F-covered amorphous SiO2 (4.1 F atoms/nm²), ligand transfer F* + NbCl5 → Cl* + NbFCl4, which hands Cl to a top Si atom (originally bonded to 3 O and 1 F), 1.45 nm^2 surface supercell; ωB97M-V//r²SCAN+rVV10 (remark: not checked against measurements; one patch of a glass that a learned potential made; the surface is metastable, as it has a lower form); adsorption energy of the unreacted molecule (negative = exothermic): -0.74 eV; energy of reaction between the separated reactants and the separated products: 0.26 eV; ΔE from separated reactants to adsorbed products, prior to desorption: -0.21 eV; desorption energy (E_des) of the gas-phase product: 0.47 eV
fluorinated wz-ZnO(10-10), 11.9 F nm⁻², ligand transfer F* + B(NMe2)3 → NMe2* + BF(NMe2)2, which hands NMe2 to a top Zn atom (originally bonded to 4 F and 1 O), 1.34 nm^2 surface supercell; rev-vdW-DF2//r²SCAN+rVV10 (remark: not checked against measurements; its electronic state is in doubt; the surface is metastable, as it has a lower form); adsorption energy of the unreacted molecule (negative = exothermic): -0.92 eV
Ge(100)-(2×1):H, one H per surface dimer atom, reaction Ge-H* + AlCl3 → Ge-Cl* + AlHCl2 (ligand's swap with surface hydrogen), periodic surface cell, 1.28 nm²; r²SCAN+rVV10 (remark: not checked against measurements); precursor-state adsorption energy before reaction (negative = bound): -0.87 eV; E(separated products) − E(separated reactants): 0.74 eV; energy of the adsorbed products relative to the separated reactants, before desorption: -0.33 eV; E_des of the gaseous product: 1.07 eV
otherwise adsorbate-free InAs(110) surface, reaction AsH3(g) + CH3* → AsH2* + CH4(g) (exchange with a surface group; the molecule's H atom bonds to the surface group's C atom, and the rest of the molecule stays on the surface) at a surface In atom, H bonded to a neighbouring As, A = 1.57 nm² per cell; rev-vdW-DF2//r²SCAN+rVV10 (remark: not checked against measurements); precursor-state adsorption energy before reaction (negative = bound): -0.49 eV; E(separated products) − E(separated reactants): -1.11 eV; energy of the adsorbed products relative to the separated reactants, before desorption: -1.29 eV; E_des of the gaseous product: 0.18 eV
(10-14) CoCl2 surface, ligand transfer Cl* + H(Me2amd) → Me2amd* + HCl (Me2amd = N,N'-dimethylacetamidinate), which hands Me2amd to a top Co atom (originally bonded to 5 Cl), 1.49 nm^2 surface supercell; rev-vdW-DF2//r²SCAN+rVV10 (remark: not checked against measurements); adsorption energy of the unreacted molecule (negative = exothermic): -1.44 eV; ΔE from separated reactants to adsorbed products, prior to desorption: 0.15 eV; reaction energy ΔE = E(separated products) − E(separated reactants), lowest-energy surface structure found: 0.12 eV
α-Al2O3(0001) bearing 15.3 bridging OH per nm² (hydroxylated), reaction O-SiH(NMe2)2* + H2O → O-SiH(NMe2)(OH)* + HNMe2 (co-reactant's ligand exchange; following O-H* + SiH(NMe2)3 → O-SiH(NMe2)2* + HNMe2; the grafted Si is bonded to one O of the surface), slab area 1.37 nm² per cell; rev-vdW-DF2//r²SCAN+rVV10 (remark: not checked against measurements); energy of adsorption of the unreacted species (exothermic taken as negative): -0.66 eV; net energy change from isolated reactants to isolated products: -0.63 eV; reaction energy ΔEr before product desorption, referenced to the separated reactants: -1.26 eV; desorption energy E_des of the gaseous product: 0.63 eV
Si(100)-(2×1), with one Br on each dimer atom, etch step (*Si)2(*SiBr)SiBr + Cl2(g) → (*Si)2SiBrCl + *SiBrCl (Cl2 breaking the Si-Si dimer bond), 1.18 nm² cell; HSE06-D3(BJ)//r²SCAN+rVV10 (remark: not checked against measurements); adsorption energy of the pre-reaction complex (negative if exothermic): -0.21 eV; reaction energy from separated reactants to product: -0.94 eV
clean rutile-type GeO2(110), etch step CF3I(g) → CF3 (on 1 O) + I (on 1 Ge) (CF3I breaking its C-I bond), supercell cross-section 1.07 nm²; rev-vdW-DF2//r²SCAN+rVV10 (remark: not checked against measurements; sensitive to the slab's thickness); adsorption energy of the pre-reaction complex (negative if exothermic): -0.68 eV; reaction energy from separated reactants to product: -1.56 eV
Al0.5Ga0.5N(0001) that is otherwise H-covered, reaction NH3(g) + CH3* → NH2* + CH4(g) (exchange with a surface group; the molecule's H atom bonds to the surface group's C atom, and the rest of the molecule stays on the surface) at a surface Ga atom, H on three top atoms in four, a neighbouring Ga bears H, 1.02 nm² cell; RPBE//r²SCAN+rVV10 (remark: not checked against measurements; one random arrangement of the alloy); energy of adsorption of the unreacted species (exothermic taken as negative): -1.61 eV; net energy change from isolated reactants to isolated products: -0.98 eV; reaction energy ΔEr before product desorption, referenced to the separated reactants: -0.77 eV; desorption energy E_des of the gaseous product: -0.21 eV
β-Si3N4(0001) with 6.0 Si-H and 6.0 NH per 100 Å², etch step (*N)2(*NH)SiH + HF(g) → (*N)2(*NH)SiF + H2(g) (HF replacing H), supercell cross-section 1.50 nm²; rev-vdW-DF2//r²SCAN+rVV10 (remark: not checked against measurements); adsorption energy of the pre-reaction complex (negative if exothermic): -0.48 eV; net energy change from isolated reactants to isolated products: -1.49 eV; reaction energy before product desorption (relative to isolated reactants): -1.56 eV; desorption energy of the gas-phase product: 0.07 eV
Cl-covered Ge(001)-2×1, reaction P(SiH3)3(g) + Cl* → P(SiH3)2* + SiH3Cl(g) (exchange with a surface group; the two bonds swap partners) at a surface Sn atom next to Ge, periodic surface cell, 2.56 nm²; HSE06-D3(BJ)//r²SCAN+rVV10 (remark: not checked against measurements); precursor-state adsorption energy before reaction (negative = bound): -0.78 eV; E(separated products) − E(separated reactants): -0.61 eV; energy of the adsorbed products relative to the separated reactants, before desorption: -0.78 eV; E_des of the gaseous product: 0.16 eV
otherwise adsorbate-free GaN(10-10) surface, reaction NH3(g) + C2H5* → NH2* + C2H6(g) (exchange with a surface group; the molecule's H atom bonds to the surface group's C atom, and the rest of the molecule stays on the surface) at a surface Ga atom, H bonded to a neighbouring N, A = 1.32 nm² per cell; RPBE//r²SCAN+rVV10 (remark: not checked against measurements); precursor-state adsorption energy before reaction (negative = bound): -1.00 eV; E(separated products) − E(separated reactants): -0.62 eV; energy of the adsorbed products relative to the separated reactants, before desorption: 0.15 eV
Si0.5Ge0.5(100) with Si–OH and Ge–H on every dimer, alternating between the two sides of the row, etch step (*Ge)2(*GeH)Si(OH) + HF(g) → (*Ge)2SiF(OH) + *GeH2 (HF breaking the Si-Ge dimer bond), Si site with initial bond lengths Si-O 1.66 Å and Si-Ge 2.39, 2.39, 2.46 Å, breaking the 2.46 Å bond, 1.22 nm² cell; RPBE//r²SCAN+rVV10 (remark: not checked against measurements; one random arrangement of the alloy); adsorption energy of the pre-reaction complex (negative if exothermic): -0.36 eV; reaction energy from separated reactants to product: -0.83 eV
adsorbate-free m-WO3(001), etch step Cl2(g) → Cl (on 1 O) + Cl (on 1 W) (Cl2 breaking its Cl-Cl bond), 1.08 nm^2 surface supercell; r²SCAN+rVV10 (remark: not checked against measurements); adsorption energy of the unreacted molecule (negative = exothermic): -0.52 eV; reaction energy from the separated reactants to the product: 0.34 eV
β-ZrF4(100) with one additional formula unit of ZrF4, ligand transfer F* + SOCl2 → Cl* + SOFCl, which hands Cl to the added Zr atom (originally bonded to 6 F), 1.54 nm^2 surface supercell; RPBE//r²SCAN+rVV10 (remark: not checked against measurements); adsorption energy of the unreacted molecule (negative = exothermic): 0.51 eV; energy of reaction between the separated reactants and the separated products: 0.39 eV; ΔE from separated reactants to adsorbed products, prior to desorption: 0.69 eV; desorption energy (E_des) of the gas-phase product: -0.30 eV
zb-ZnS(110), bare, etch step XeF2(g) → F (on 1 Zn) + XeF (on 1 S) (XeF2 breaking its Xe-F bond), 1.22 nm^2 surface supercell; rev-vdW-DF2//r²SCAN+rVV10 (remark: not checked against measurements); adsorption energy of the unreacted molecule (negative = exothermic): -0.52 eV; reaction energy from the separated reactants to the product: -0.50 eV
InN(0001) with H background coverage around the reaction site, reaction SiH2Cl2(g) + NH2* → NH(SiH2Cl)* + HCl(g) (exchange with a surface group; the two bonds swap partners) at a surface In atom, H on 3 of every 4 surface atoms, including a neighbouring In, 1.30 nm² slab cell; rev-vdW-DF2//r²SCAN+rVV10 (remark: not checked against measurements; the surface rearranged as it relaxed); precursor-state adsorption energy before reaction (negative = bound): -0.55 eV; E(separated products) − E(separated reactants): 0.08 eV; energy of the adsorbed products relative to the separated reactants, before desorption: -0.08 eV; E_des of the gaseous product: 0.16 eV
amorphous InGaZnO4 with a surface OH density of 6.9 nm⁻², reaction O-H* + SnMe(NMe2)3 → O-SnMe(NMe2)2* + HNMe2 (first ligand exchange), slab area 1.16 nm² per cell; rev-vdW-DF2//r²SCAN+rVV10 (remark: not checked against measurements; one patch of a glass that a learned potential made); energy of adsorption of the unreacted species (exothermic taken as negative): -1.69 eV; net energy change from isolated reactants to isolated products: -1.89 eV; reaction energy ΔEr before product desorption, referenced to the separated reactants: -2.71 eV; desorption energy E_des of the gaseous product: 0.83 eV
clean (110) surface of GaP, etch step *GaCl2 + HCl(g) → *GaCl2-Cl + H (on 1 P), where Cl is shared with Ga (HCl splitting its H-Cl bond; once the site has reacted with 2 HCl), 1.25 nm^2 surface supercell; rev-vdW-DF2//r²SCAN+rVV10 (remark: not checked against measurements); adsorption energy of the unreacted molecule (negative = exothermic): -0.58 eV; reaction energy from the separated reactants to the product: -0.81 eV
GaAs(110), outermost Ga atoms each bonded to one OH, outermost As atoms each bonded to one H, reaction O-H* + Hf(NMe2)4 → O-Hf(NMe2)3* + HNMe2 (first ligand exchange), periodic surface cell, 1.35 nm²; RPBE//r²SCAN+rVV10 (remark: not checked against measurements; a more strongly bound state lies off this path); precursor-state adsorption energy before reaction (negative = bound): 0.85 eV
(0001) LaF3 surface, ligand transfer F* + SiF2Cl2 → Cl* + SiF3Cl, which hands Cl to a top La atom (originally bonded to 9 F), 1.33 nm^2 surface supercell; ωB97M-V//r²SCAN+rVV10 (remark: not checked against measurements); adsorption energy of the unreacted molecule (negative = exothermic): -0.92 eV
monoclinic ZrO2(-111) surface, hydroxylated to 2.3 terminal OH nm⁻² and 2.3 bridging OH nm⁻², with 2.3 H2O nm⁻², reaction O-H* + SiH(NMe2)3 → O-SiH(NMe2)2* + HNMe2 (first ligand exchange), periodic surface cell, 1.33 nm²; RPBE//r²SCAN+rVV10 (remark: not checked against measurements); precursor-state adsorption energy before reaction (negative = bound): 0.62 eV; E(separated products) − E(separated reactants): -0.21 eV; reaction energy from separated reactants to separated products, best site found: 0.01 eV; energy of the adsorbed products relative to the separated reactants, before desorption: 0.11 eV; E_des of the gaseous product: -0.32 eV
bare rutile TiO2(110), reaction SiH3(NiPr2) → SiH3* + NiPr2* (dissociative adsorption), 1.15 nm² cell; HSE06-D3(BJ)//r²SCAN+rVV10 (remark: not checked against measurements; sensitive to the slab's thickness); precursor-state adsorption energy before reaction (negative = bound): -1.23 eV; reaction energy relative to the separated reactants: -1.87 eV; E_rxn at the most stable site found (product vs. separated reactants): -2.08 eV
otherwise H-terminated diamond (110) surface, reaction H(g) + SiH3* → SiH2* + H2(g) (abstraction by a radical) at a surface C atom, H bonded to a neighbouring C, A = 1.07 nm² per cell; RPBE//r²SCAN+rVV10 (remark: not checked against measurements); precursor-state adsorption energy before reaction (negative = bound): 0.06 eV; E(separated products) − E(separated reactants): -0.98 eV; energy of the adsorbed products relative to the separated reactants, before desorption: -0.96 eV; E_des of the gaseous product: -0.03 eV
β-phase Ga2O3(010) surface after hydroxylation, with areal densities of 5.8 nm⁻² for terminal OH and 5.8 nm⁻² for bridging OH, reaction O-GaEt2* + O3 → O-GaEt(OOOEt)* (oxidant's insertion; following O-H* + GaEt3 → O-GaEt2* + C2H6; the grafted Ga is bonded to one O and one OH of the surface), periodic surface cell, 1.37 nm²; RPBE//r²SCAN+rVV10 (remark: not checked against measurements; an electron probably moves on adsorption; its electronic state is in doubt; the surface has already gained unpaired spins); precursor-state adsorption energy before reaction (negative = bound): -0.34 eV
MgF2(110), ligand transfer F* + SiCl4 → Cl* + SiFCl3, which hands Cl to a top Mg atom (originally bonded to 5 F), 1.58 nm² cell; rev-vdW-DF2//r²SCAN+rVV10 (remark: not checked against measurements); adsorption energy of the unreacted molecule (negative = exothermic): -0.57 eV; ΔE from separated reactants to adsorbed products, prior to desorption: -0.14 eV
(10-10) LaCl3 surface, ligand transfer Cl* + Hacac → acac* + HCl, which hands acac to a top La atom (originally bonded to 8 Cl), 1.96 nm^2 surface supercell; r²SCAN+rVV10 (remark: not checked against measurements); adsorption energy of the unreacted molecule (negative = exothermic): -1.32 eV; energy of reaction between the separated reactants and the separated products: -0.23 eV; ΔE from separated reactants to adsorbed products, prior to desorption: -0.50 eV; desorption energy (E_des) of the gas-phase product: 0.27 eV
clean Ti(0001), reaction AlMe3 → AlMe2* + Me* (dissociative adsorption), periodic surface cell, 1.19 nm²; r²SCAN+rVV10 (remark: not checked against measurements; r2SCAN+rVV10's magnetism here may be an artefact); precursor-state adsorption energy before reaction (negative = bound): -2.37 eV; E_rxn at the most stable site found (product vs. separated reactants): -2.79 eV
fluorine-terminated bixbyite-type In2O3(111) with a F surface density of 3.4 nm⁻², ligand transfer F* + Hacac → acac* + HF, which hands acac to a top In atom (originally bonded to 3 O and 3 F), 1.78 nm^2 surface supercell; r²SCAN+rVV10 (remark: not checked against measurements; the reagent may bind far more strongly at the surface's O); adsorption energy of the unreacted molecule (negative = exothermic): -0.97 eV
hydroxylated m-HfO2(-111) with 2.3 terminal and 2.3 bridging OH groups per nm², reaction O-Ti(OiPr)3* + H2O → O-Ti(OH)(OiPr)2* + iPrOH (co-reactant's ligand exchange; following O-H* + Ti(OiPr)4 → O-Ti(OiPr)3* + iPrOH; the grafted Ti is bonded to two O of the surface), periodic surface cell, 1.31 nm²; ωB97M-V//r²SCAN+rVV10 (remark: not checked against measurements); precursor-state adsorption energy before reaction (negative = bound): -1.28 eV; E(separated products) − E(separated reactants): 0.32 eV; energy of the adsorbed products relative to the separated reactants, before desorption: 0.21 eV; E_des of the gaseous product: 0.10 eV
bare Nb(110), etch step CHF3(g) → CHF (on 4 Nb) + 2 F (each on 3 Nb) (CHF3 breaking its C-F bond), 1.23 nm² cell; RPBE//r²SCAN+rVV10 (remark: not checked against measurements); adsorption energy of the unreacted molecule (negative = exothermic): 0.19 eV; reaction energy from the separated reactants to the product: -3.79 eV
(110) ZnF2 surface, ligand transfer F* + SiHCl(CH3)2 → H* + SiFCl(CH3)2, which hands H to a top Zn atom (originally bonded to 5 F), 1.65 nm^2 surface supercell; r²SCAN+rVV10 (remark: not checked against measurements); adsorption energy of the unreacted molecule (negative = exothermic): -1.16 eV; energy of reaction between the separated reactants and the separated products: -0.01 eV; ΔE from separated reactants to adsorbed products, prior to desorption: -1.20 eV; desorption energy (E_des) of the gas-phase product: 1.19 eV